W₄S₄Te₃Se (Cm), -2.4% uniaxial strain along [010]; PET-MAD-S 1.6+D3(BJ) (machine-learned potential); volume 20.6 Å³ per atom